DFT results

WGeSi (space group Cmcm, #63) was studied in DFT (PBE), where its density of states N(E) averaged over approximately E_F ± 0.2 eV equals 0.171 states/eV per atom, its Hill-averaged shear modulus G_H equals 159.8 GPa, its Young's modulus E in the Hill approximation equals 376.6 GPa, its Poisson's ratio (Hill) equals 0.178, its longitudinal wave velocity of the polycrystalline aggregate equals 6.141 km s⁻¹ and its transverse elastic wave velocity in the polycrystal equals 3.842 km s⁻¹.
A (10-10) slab of SrIn2 (approximately 9 Å thick, with Bi on the outermost In sites) was studied in DFT (PBE) (remark: doubtful), where its density of states N(E) averaged over approximately E_F ± 0.2 eV equals 0.355 states/eV per atom.